First-principles data

TlSrAcBr6 (P-31c) by r²SCAN+rVV10 -> number of 6s electrons per thallium atom in filled states 2.0, mean energy of the filled thallium 6s states measured from the valence band edge -3.22 eV, number of 6p electrons per thallium atom in filled states 0.7, number of 6d electrons per actinium atom in filled states 1.6, number of 5f electrons per actinium atom in filled states 0.4, mean energy of the filled actinium 5f states measured from the valence band edge -1.35 eV
K$_2$MgCrF$_6$ (I4/mmm, tetragonal) by r²SCAN+U -> number of 3p electrons per potassium atom in filled states 6.0, mean energy of the filled potassium 3p states measured from the valence band edge -14.19 eV, number of 3d electrons per chromium atom in filled states 4.3, mean energy of the filled chromium 3d states measured from the valence band edge -1.84 eV, number of 2p electrons per fluorine atom in filled states 5.8, mean energy of the filled fluorine 2p states measured from the valence band edge -5.99 eV
V5GaSi2 (I4/mcm) by r2SCAN -> number of 3d electrons per vanadium atom in filled states 4.0, normalized first moment of the occupied V 3d projected density of states about E$_F$ -1.82 eV, number of 4s electrons per gallium atom in filled states 1.2, normalized first moment of the occupied Ga 4s projected density of states about E$_F$ -7.21 eV, number of 4p electrons per gallium atom in filled states 2.6, normalized first moment of the occupied Ga 4p projected density of states about E$_F$ -2.81 eV
SrCdAs$_2$O$_7$ (P-1, triclinic) by r2SCAN -> number of 4d electrons per cadmium atom in filled states 9.9, mean energy of the filled cadmium 4d states measured from the valence band edge -5.85 eV, number of 4s electrons per arsenic atom in filled states 0.5, mean energy of the filled arsenic 4s states measured from the valence band edge -8.30 eV, number of 4p electrons per arsenic atom in filled states 1.2, mean energy of the filled arsenic 4p states measured from the valence band edge -4.47 eV